DFT results

Au2AgSn [No. 187] was studied in DFT-PBEsol (remark: doubtful), where its mean Fermi velocity equals 7.576 10⁵ m/s. Within DFT (LDA), NaCl-type AgF (+1% biaxial strain parallel to (110)) is found to have a mean Fermi velocity of 2.280 10⁵ m/s, an energy relative to the unstrained cell of -0.338 meV/atom and a mean in-plane stress, positive in tension of -0.277 GPa. Within DFT-PBE, TaTiSi2 [No. 65] (remark: doubtful) is found to have a mean Fermi velocity of 4.635 10⁵ m/s. NiAg3 [No. 221] was studied in DFT-PBE, where its mean Fermi velocity equals 4.971 10⁵ m/s, its shear modulus (Hill average) equals 29.49 GPa, its Young's modulus (Hill average) equals 81.20 GPa, its elastic constant C11 equals 126.2 GPa, its elastic constant C12 equals 101.8 GPa and its elastic constant C44 equals 52.47 GPa. Within DFT-PBEsol, Ni3Pt [No. 221] (at the lattice parameters of Ni3Fe) (remark: doubtful) is found to have a mean Fermi velocity of 2.379 10⁵ m/s. WMoN2 [No. 25] was studied in revTPSS, where its mean Fermi velocity equals 5.368 10⁵ m/s. Ag2CuSn [No. 156] was studied in WC (remark: doubtful), where its mean Fermi velocity equals 9.214 10⁵ m/s. Within DFT-PBE, L12 Pt3Mn (at the lattice parameters of Pt3Zn) (remark: doubtful) is found to have a mean Fermi velocity of 3.892 10⁵ m/s. VN [No. 194] was studied in DFT-PBEsol (remark: doubtful), where its mean Fermi velocity equals 2.658 10⁵ m/s. AuIn [No. 123] (under uniaxial strain of +3% in the [001] direction, other dimensions fixed) was studied in revPBE+D3(BJ) (remark: doubtful), where its mean Fermi velocity equals 11.96 10⁵ m/s. BaPtSn [No. 187] was studied in DFT-PBEsol (remark: doubtful), where its mean Fermi velocity equals 4.276 10⁵ m/s. NiSc [No. 221] was studied in DFT-r2SCAN, where its mean Fermi velocity equals 6.517 10⁵ m/s. LuIn2Si [No. 123] was studied in DFT-PBEsol, where its mean Fermi velocity equals 7.476 10⁵ m/s, its shear modulus (Hill average) equals 32.12 GPa, its Young's modulus (Hill average) equals 84.33 GPa, its elastic constant C11 equals 117.2 GPa, its elastic constant C12 equals 57.77 GPa and its elastic constant C13 equals 56.73 GPa. Within DFT (LDA), hcp Mg is found to have a mean Fermi velocity of 10.04 10⁵ m/s. InBi [No. 129] (+1.5% biaxial strain parallel to (001)) was studied in optB88-vdW (remark: doubtful: the k-mesh, or the interpolation on it, may be too coarse), where its mean Fermi velocity equals 6.248 10⁵ m/s. InAlNSb [R3m] (at 4 GPa) was studied in DFT-PBEsol (remark: doubtful), where its mean Fermi velocity equals 5.185 10⁵ m/s. Within SCAN, NaAs [No. 123] is found to have a mean Fermi velocity of 12.37 10⁵ m/s. Within rev-vdW-DF2, GaC [No. 194] (remark: doubtful) is found to have a mean Fermi velocity of 7.267 10⁵ m/s. Within DFT-PBE, Fe2PBr [No. 166] (pressure: 3 GPa) is found to have a mean Fermi velocity of 1.372 10⁵ m/s and a largest spin moment on one atom of 1.125 μB. NiCu [No. 187] was studied in DFT-PBEsol, where its mean Fermi velocity equals 3.442 10⁵ m/s and its energy relative to the P4/mmm structure equals -22.22 meV/atom. AgGaSe2 [No. 156] was studied in DFT-PBE (remark: doubtful), where its mean Fermi velocity equals 2.189 10⁵ m/s. Ge2Si [No. 139] was studied in rVV10, where its mean Fermi velocity equals 10.99 10⁵ m/s. B2 IrAl [No. 221] was studied in BLYP, where its mean Fermi velocity equals 3.942 10⁵ m/s. Within revTPSS, SnGe [C2/m] (remark: doubtful) is found to have a mean Fermi velocity of 9.199 10⁵ m/s. Within PBE+SOC, ZnSiP2 [No. 123] (remark: doubtful) is found to have a mean Fermi velocity of 9.941 10⁵ m/s. nickeline (NiAs) (input structure in space group P63/mmc) was studied in PBE+SOC (remark: doubtful), where its mean Fermi velocity equals 5.175 10⁵ m/s. NiAg [R-3m] (+1% uniaxial strain along [0001]) was studied in MS2, where its mean Fermi velocity equals 3.223 10⁵ m/s. Within DFT-r2SCAN, Ni3Si [No. 221] (+1.2% biaxial strain parallel to (111)) is found to have a mean Fermi velocity of 1.700 10⁵ m/s. Within DFT-r2SCAN, omega-Ta is found to have a mean Fermi velocity of 4.864 10⁵ m/s. Within DFT (LDA), AuTlAsCl [No. 156] (pressure: 3 GPa) (remark: doubtful) is found to have a mean Fermi velocity of 3.034 10⁵ m/s. Within DFT-PBEsol, CsCl-type MgPd (remark: doubtful) is found to have a mean Fermi velocity of 6.105 10⁵ m/s. Within DFT-r2SCAN, GaAl [C2/m] is found to have a mean Fermi velocity of 13.40 10⁵ m/s.